First-principles data

r2SCAN with a full core hole predicts that an O atom (neighbours Ga at 1.85 Å (which has 4 O), Ga at 1.88 Å (4 O), Ga at 1.89 Å (4 O)) in amorphous InGaZnO4 (cooled at 3 K/ps) (defect-free, quenched sample 5, 1 eV broadening, energy scale calibrated to ZnO's measured peak) (remark: such values missed their lab check; a learned potential made the glass) has an onset of the O K-edge absorption (where the cross-section reaches 0.25 Mb) of 533.15 eV, a centroid of the O K-edge absorption (over 528 to 548 eV) of 538.85 eV, a peak energy of the O K-edge absorption (1st of 2 peaks) of 534.8 eV and a peak energy of the O K-edge absorption (2nd of 2 peaks) of 538.1 eV.